Within DFT (r2SCAN), orthorhombic SrCuSi2 (space group Pnma) is found to have a heat of formation of -0.38 eV atom⁻¹. SrAuZn2Ga (space group Imm2) was studied in DFT (r2SCAN), where its hyperbolic spectral bandwidth Δ(ħω) equals 0.00 eV and its absorptive part ε2 of the interband dielectric function averaged from 800 to 2500 nm equals 36. orthorhombic Ca4Ga3Si (space group Pmm2) was studied in DFT (r2SCAN), where its dNN(Ga–Ga) equals 2.53 Å, its closest Ga–Si contact distance equals 2.56 Å, its closest Ca–Si contact distance equals 3.15 Å and its closest Ca–Ga contact distance equals 3.16 Å. orthorhombic BaLa2FeN4 (space group Cmcm) was studied in DFT (r2SCAN), where its electron occupation of the 5p subshell per barium atom equals 5.9, its barycentre of the filled part of the Ba 5p band referenced to the Fermi energy equals -13.34 eV, its electron occupation of the 5d subshell per lanthanum atom equals 1.5, its barycentre of the filled part of the La 5d band referenced to the Fermi energy equals -2.41 eV, its electron occupation of the 4f subshell per lanthanum atom equals 0.2 and its barycentre of the filled part of the La 4f band referenced to the Fermi energy equals -1.64 eV. Ba3Mg2Bi4 (space group C2/m) was studied in r²SCAN+rVV10, where its N(EF) equals 0.13 per eV per atom. Within DFT (r2SCAN), orthorhombic Rh3Al5 (space group Cmmm) is found to have a heat of formation of -0.84 eV atom⁻¹. CaHgCl2 (space group R-3m) was studied in r²SCAN with spin–orbit coupling, where its r2SCAN Eg w/ SOC equals 3.23 eV. Within r²SCAN+U, perovskite RbMnF3 (space group Pm-3m) is found to have a ⟨μ_spin(Mn)⟩ including induced moments of 5 μB. Within DFT (r2SCAN), trigonal CsK3Au2H6 (space group P-3m1) is found to have an average partial charge on cesium by Bader partitioning of 0.80 e, an average partial charge on potassium by Bader partitioning of 0.80 e, an average partial charge on gold by Bader partitioning of -0.42 e and an average partial charge on hydrogen by Bader partitioning of -0.39 e. Within DFT (r2SCAN), hexagonal TaRhIr (space group P6_3/mmc) is found to have an average partial charge on tantalum by Bader partitioning of 1.66 e, an average partial charge on rhodium by Bader partitioning of -0.78 e and an average partial charge on iridium by Bader partitioning of -0.88 e. Within DFT (r2SCAN), tetragonal VGaAl (space group I4/mmm) (remark: metallic, and in good metals electrons carry most of the heat) is found to have a bulk/shear modulus ratio of 2.26, a vl of 6.08 km/s, a transverse speed of sound of 3.21 km/s, an average sound speed v_avg of 3.59 km/s, a ΘD of 431 K and a theoretical minimum κL of 1.1 W/mK. monoclinic Ac2AgSbO6 (space group C2/m) was studied in hybrid DFT (HSE06), where its computed E_gap equals 2.74 eV.